DFT results

Li at the Be position in bromellite (BeO) (under +2.4% of biaxial strain in the (0001) plane, 6.25% Li) was studied in DFT-PBEsol (remark: doubtful: the moment doesn't fit the electron count, so bands are partly filled on this k-mesh), where its net spin magnetisation per cell equals 0.841 μ_B and its largest on-site spin moment equals 0.123 μ_B.
Within PW91, Nb at the Zr position (site 1 of 2) in Zr3HfO8 [P-4m2] (1 in 12) is found to have a net spin magnetisation per cell of 1 μ_B and a largest on-site spin moment of 0.743 μ_B.
Al at the Si position (site 1 of 2) in ZrHfSi2O8 [I-4m2] (1 in 6) was studied in DFT-PBEsol (remark: doubtful), where its net spin magnetisation per cell equals 0.483 μ_B and its largest on-site spin moment equals 0.043 μ_B.
Within DFT-PBE, a neutral P vacancy in Ga2AlPAs2 [Imm2] (30-atom cell) (remark: doubtful) is found to have a net spin magnetisation per cell of 0.328 μ_B and a largest on-site spin moment of 0.039 μ_B.
Within DFT-PBEsol, Bi at the Si position in zinc-blende SiC (1 in 16) (remark: doubtful) is found to have a net spin magnetisation per cell of 0.402 μ_B and a largest on-site spin moment of 0.009 μ_B.
Within DFT-PBEsol, a neutral Ga antisite on the Se site (site 5 of 6) in a sheet of GaIn5Se6 (36-atom cell) is found to have a net spin magnetisation per cell of 1 μ_B and a largest on-site spin moment of 0.120 μ_B.
Ge substituting for Sb (4-fold site) in β-SbO2 [C2/c] (1 in 12) was studied in DFT-PBEsol, where its net spin magnetisation per cell equals 1 μ_B.
Within PBEsol+U, Hg at the Al position in AlFeLa2O6 [R-3] (1 in 4) is found to have a net spin magnetisation per cell of 19 μ_B and a largest on-site spin moment of 4.148 μ_B.
Within RPBE+D3, Sn at the As position (site 3 of 3) in Al2PAs [Cm] (8.33% Sn) (remark: doubtful: the moment doesn't fit the electron count, so bands are partly filled on this k-mesh) is found to have a net spin magnetisation per cell of 0.761 μ_B and a largest on-site spin moment of 0.106 μ_B.
Within DFT-PBE, a neutral Cu-on-Se antisite (site 1 of 3) in La3CuGeSe7 [P63] (24-atom cell) is found to have a net spin magnetisation per cell of 1 μ_B and a largest on-site spin moment of 0.077 μ_B.
Al at the Si position in orthorhombic MgSiN2 [Pna2_1] (25% Al) was studied in DFT-PBEsol (remark: doubtful: the moment doesn't fit the electron count, so bands are partly filled on this k-mesh), where its net spin magnetisation per cell equals 0.825 μ_B and its largest on-site spin moment equals 0.095 μ_B.
A neutral Cl-site vacancy in anhydrite-type NaO4Cl (36-atom cell) was studied in DFT-PBEsol, where its net spin magnetisation per cell equals 3 μ_B and its largest on-site spin moment equals 0.658 μ_B.
N at the O position (site 3 of 3) in SiO2 [Ima2] (12.5% N) was studied in DFT-PBE, where its net spin magnetisation per cell equals 1 μ_B and its largest on-site spin moment equals 0.533 μ_B.
A neutral N interstitial in In2AlGaN4 [Pm] (32-atom cell) was studied in DFT-PBE, where its net spin magnetisation per cell equals 1.074 μ_B and its largest on-site spin moment equals 0.307 μ_B.
Within DFT-HSE06, Fe substituting for Al in In2AlGaSSe3 [P3m1] (1 in 4) (remark: doubtful: the moment doesn't fit the electron count, so bands are partly filled on this k-mesh) is found to have a net spin magnetisation per cell of 3.5 μ_B and a largest on-site spin moment of 3.339 μ_B.
Within PW91, Al at the Ge position (site 2 of 3) in SnGe3Si2N8 [Pm] (1 in 6) (remark: doubtful: the moment doesn't fit the electron count, so bands are partly filled on this k-mesh) is found to have a net spin magnetisation per cell of 0.690 μ_B and a largest on-site spin moment of 0.143 μ_B.
A neutral O-site vacancy (site 1 of 4) in Ti2PbSrO6 [Pmm2] (40-atom cell) was studied in DFT-PBEsol (remark: doubtful), where its net spin magnetisation per cell equals 0.192 μ_B and its largest on-site spin moment equals 0.024 μ_B.
Bi at the Mg position in CdMgTe2 [P-4m2] (1 in 8) was studied in TPSS (remark: doubtful), where its net spin magnetisation per cell equals 0.926 μ_B.
A neutral Sn-site vacancy in SnGe2N4 [P2_1/m] (28-atom cell) was studied in r2SCAN+rVV10, where its net spin magnetisation per cell equals 4 μ_B and its largest on-site spin moment equals 0.647 μ_B.
A neutral N-site vacancy (site 6 of 6) in Al2GaN3 [Cm] (24-atom cell) was studied in r2SCAN+D3(BJ) (remark: doubtful: the moment doesn't fit the electron count, so bands are partly filled on this k-mesh), where its net spin magnetisation per cell equals 0.663 μ_B and its largest on-site spin moment equals 0.084 μ_B.
Within DFT (LDA), In at the Sn position in SnSi2O6 [C2] (1 in 4) is found to have a net spin magnetisation per cell of 1 μ_B and a largest on-site spin moment of 0.139 μ_B.
Within DFT-r2SCAN, N at the O position (next to 4 Mg and 2 Zn) in ZnMg5O6 [C2/m] (1 in 12) is found to have a net spin magnetisation per cell of 1 μ_B and a largest on-site spin moment of 0.444 μ_B.
Within DFT-PBE, Bi at the Ti position in SnTiSr2O6 [I4/m] (1 in 4) is found to have a net spin magnetisation per cell of 1 μ_B and a largest on-site spin moment of 0.183 μ_B.
P at the S position in Al2SeS [P-6m2] (1 in 8) was studied in PBE+D3(BJ) (remark: doubtful), where its net spin magnetisation per cell equals 0.997 μ_B.
Within AM05, Si at the As position in Tl3AsO4 [P6_3] (1 in 4) (remark: doubtful) is found to have a net spin magnetisation per cell of 0.332 μ_B and a largest on-site spin moment of 0.045 μ_B.
Within vdW-DF-cx, a neutral interstitial O atom in AlSc3N4 [Pm-3m] (32-atom cell) (remark: doubtful: the moment doesn't fit the electron count, so bands are partly filled on this k-mesh) is found to have a net spin magnetisation per cell of 1.826 μ_B and a largest on-site spin moment of 0.375 μ_B.
Within DFT (LDA), a neutral Ge antisite on the N site (site 2 of 2) in β-Ge3N4 (28-atom cell) (remark: doubtful) is found to have a net spin magnetisation per cell of 0.500 μ_B and a largest on-site spin moment of 0.376 μ_B.
Within mBJ, O at the F position in matlockite-type BaFCl (12.5% O) is found to have a net spin magnetisation per cell of 1 μ_B and a largest on-site spin moment of 0.748 μ_B.
A neutral Zn-site vacancy (site 2 of 3) in Zn6CdO7 [C2/m] (42-atom cell) was studied in DFT-PBE (remark: doubtful: the moment doesn't fit the electron count, so bands are partly filled on this k-mesh), where its net spin magnetisation per cell equals 1.68 μ_B and its largest on-site spin moment equals 0.109 μ_B.
Within DFT (LDA), Cu at a substitutional site in Ni (1 in 27) (remark: doubtful) is found to have a net spin magnetisation per cell of 15.9 μ_B.
Within DFT-PBE, Ti at the In position in delafossite InCuO2 (1 in 7) (remark: doubtful) is found to have a net spin magnetisation per cell of 0.332 μ_B and a largest on-site spin moment of 0.173 μ_B.
Within vdW-DF-C09, Fe at the Co position (next to 6 Co, 6 Ge and 1 Si) in Co4SiGe3 [R3] (under -1% of biaxial strain in the (0001) plane ({111} on the underlying cubic axes), 6.25% Fe) (remark: doubtful: the moment doesn't fit the electron count, so bands are partly filled on this k-mesh) is found to have a net spin magnetisation per cell of 0.851 μ_B and a largest on-site spin moment of 0.553 μ_B.